Computed values

HSE06+D3(BJ) predicts that NbWS3Se (P1) has a calculated Eg of 0.00 eV.
DFT-HSE06 predicts that Hg5O4Br2 (Ibam) has a calculated maximum gap around the Fermi energy of 1.147 eV and a calculated HOMO-LUMO gap of 1.147 eV.
r2SCAN+D3(BJ)-ATM gives a neutral K vacancy in ordered Rb0.75K0.25H (Pm-3m) (32-atom cell) a maximum local spin moment of 0.084 μ_B.
r2SCAN+D3(BJ) predicts that TaSn3S2Se6 (P2/m) has a calculated Eg of 0.00 eV.
DFT-PBEsol predicts that ThKRb3Se4 (P1) has an energy of mixing ΔE_mix (reference states: K4ThSe4 and Rb4ThSe4, both in space group C2/m) of 1.746 meV/atom.
DFT-r2SCAN gives TaZr4C4(100) surface (I4/m) (3.6 Å film) a mean distance to the closest neighbouring atom of 2.155 Å, a slab thickness between the outermost nuclei of 3.116 Å and a minimum interatomic distance of 2.073 Å.
DFT-HSE06 predicts that a neutral Ga vacancy (site 3 of 4) in InGa4As4Sb (Cm) (30-atom cell, from the pure elements) (remark: doubtful: it includes the strain energy of another functional's geometry) has an E_form of 4.02 eV.
rVV10 gives Ni2VTe3 (P2_1/m) an incompressibility of 39 GPa.
DFT-PBEsol gives Ge substituting for As (5-fold site) in Ba2Ag4SbAs3 (C222) (1 in 9) a density of electronic states g(E) within roughly 0.4 eV on either side of the Fermi level of 0.336 states/eV per atom.
r2SCAN+SOC gives Zn2LaMg2(100) surface (I4/mmm) (4.3 Å film) a γ_surf of 0.98 J m⁻².
r2SCAN+rVV10 predicts that Ru substituting for Ta in TaS2 (R-3m) (25% Ru) has a density of electronic states g(E) within roughly 0.4 eV on either side of the Fermi level of 0.470 states/eV per atom, a DOS spin polarization near EF of -19.86 %, a net magnetic moment of the simulation cell (spin only) of 1.839 μ_B and a maximum local spin moment of 1.274 μ_B.
DFT-HSE06 gives V2Ga2O7 (C2/m) a calculated Eg of 1.01 eV.
PET-OMAD-S (machine-learned potential) predicts that WTiB2(010) surface (Pmc2_1) (9.0 Å film) has a γ_surf of 3.98 J m⁻².
DFT-PBEsol predicts that Zn4Pt5W(110) surface (P4/mmm) (7.9 Å film) has a density of electronic states g(E) within roughly 0.2 eV on either side of the Fermi level of 0.493 states/eV per atom.
SevenNet-l3i5+D3(BJ) (machine-learned potential) gives MgZrSe2 (P63/mmc) a min. optical phonon freq. at Γ (imag. as negative) of 55.56 cm⁻¹.
DFT-HSE06 gives a neutral Pd vacancy (site 4 of 6) in Sn2GaPd9 (I4mm) (24-atom cell, from the pure elements) (remark: doubtful: it includes the strain energy of another functional's geometry) an E_form of 1.18 eV.
DFT-PBEsol predicts that Cd substituting for Mo in TaMoN (P4/nmm) (1 in 8) has a density of electronic states g(E) within roughly 0.4 eV on either side of the Fermi level of 0.368 states/eV per atom.
DFT-PBEsol gives Pb2SeO4F2 (C2/c) (remark: without LO-TO splitting) a maximum zone-center phonon frequency (no LO-TO splitting) of 835 cm⁻¹.
HSE06+D3 predicts that a two-dimensional (2D) nanosheet of InSiTe3 (P-31m) (1 layer) has a calculated Eg of 1.49 eV.
MN12-L gives Sr3SbBr3 (Pm-3m) a calculated maximum gap around the Fermi energy of 1.253 eV and a calculated HOMO-LUMO gap of 1.253 eV.
DFT-r2SCAN gives a (0001)-oriented slab of RhIr2Mg6 (about 8 Å thick (on the ordered crystal's own axes)) a workfunction of 3.22 eV.
DFT (LDA) gives Sn6Te7S2 (P1) (remark: doubtful: it includes the strain energy of another functional's geometry) an energy of mixing ΔE_mix (reference states: Sn2Te3 and Sn2S3, both in space group R-3m) of 25.96 meV/atom.
DFT-HSE06 gives Al2InNP2(100) surface (I-4m2) (3.7 Å film) a mean distance to the closest neighbouring atom of 2.101 Å, a slab thickness between the outermost nuclei of 4.142 Å and a minimum interatomic distance of 1.798 Å.
TASK gives a two-dimensional (2D) nanosheet of Te2Se (P6_3mc) (1 layer) (remark: doubtful) an ionization energy of 5.82 eV.